orthorhombic ScCo₂Al (Pmma, #51); DFT (r2SCAN); magnetisation 0.56 T; spin polarisation at Fermi level -44 %
monoclinic Pd₁₃Al₅ (C2/m, #12); DFT (r2SCAN); states at the Fermi level per eV per atom of its element (Pd 4d) 0.18; states at the Fermi level per eV per atom of its element (Al 3p) 0.22
Sc2MgNi3 (P4/mmm); DFT (r2SCAN) (remark: metallic, and in good metals electrons carry most of the heat); bulk over shear modulus 2.30; longitudinal sound speed 5.59 km/s; transverse sound speed 2.93 km/s; mean sound speed 3.28 km/s; Debye temperature 396 K; minimum lattice thermal conductivity 1.0 W/(m K)
Zn3Al9S16 (R3m); DFT (r2SCAN); permittivity at 633 nm (ε1) 4.8; permittivity at 633 nm (ε2) 0.10
Ruddlesden–Popper Cs₂SnI₄; r2SCAN+rVV10; electron mass (in the ab plane) 0.14 m_e; electron mass (along c) 11 m_e
NaSr3SbO6 (R-3c); r2SCAN shifted to the HSE06 gap; refractive index at long wavelengths 1.81; electronic permittivity 3.26; refractive index at 589 nm 1.83; birefringence at long wavelengths 0.009; birefringence at 589 nm 0.010; Abbe number 45
monoclinic Sc₃RhGa₃ (C2/m, #12); DFT (r2SCAN) (remark: metallic, and in good metals electrons carry most of the heat); bulk over shear modulus 2.19; longitudinal sound speed 5.21 km/s; transverse sound speed 2.78 km/s; mean sound speed 3.10 km/s; Debye temperature 348 K; minimum lattice thermal conductivity 0.85 W/(m K)
orthorhombic ScSi₃ (Cmcm, #63); DFT (r2SCAN); permittivity at 633 nm (ε1) -0.75; permittivity at 633 nm (ε2) 26
rhombohedral SrIrZn₂ (R3m, #160); DFT (r2SCAN); plasma frequency 4.11 eV; rms Fermi velocity 5.44 ×10⁵ m/s; resistivity times mean free path 18.3 ×10⁻¹⁶ Ω m²; lowest plasma frequency 2.64 eV; highest plasma frequency 4.67 eV; resistivity times mean free path along best axis 15.0 ×10⁻¹⁶ Ω m²
orthorhombic LaZr₄N₆ (Cmcm, #63); DFT (r2SCAN); wavelength (dip in reflectance) 740 nm; reflectance (dip in reflectance) 11 %
Zr3N2S (P63/mmc); DFT (r2SCAN); absorption of a small sphere in water (400 to 700 nm) 24 μm²/μm³; absorption of a small sphere in water (700 to 1350 nm) 3.4 μm²/μm³
triclinic C₇H₇CeN₂O₈ (P1̄, #2); r2SCAN+rVV10; effective density of valence states at 300 K 1.6e+21 per cm³; distance to the next valence band of its spin 0.02 eV; distance to the valence top of the other spin 2.86 eV
monoclinic Na₂ZnGeO₄ (Pc, #7); DFT (r2SCAN); bulk modulus 78 GPa
monoclinic Ba₂Ca₂Bi₃ (C2/m, #12); r2SCAN+rVV10; bulk over shear modulus 1.81; longitudinal sound speed 2.89 km/s; transverse sound speed 1.63 km/s; mean sound speed 1.81 km/s; Debye temperature 158 K; minimum lattice thermal conductivity 0.29 W/(m K)
Hf2AgZn6 (P6/mmm); DFT (r2SCAN); nearest neighbours (Zn–Zn) 2.49 Å; nearest neighbours (Ag–Zn) 2.90 Å; nearest neighbours (Hf–Zn) 2.92 Å
orthorhombic Cs₂HgBr (Cmcm, #63); r2SCAN+rVV10; unscreened plasma energy of free electrons 2.26 eV; least unscreened plasma energy over polarisations 0.41 eV; lowest plasmon 1.97 eV; width of clear window above plasmon 1.07 eV; sunlight absorbed by an opaque piece 73 %; daylight through a 10 nm film 83 %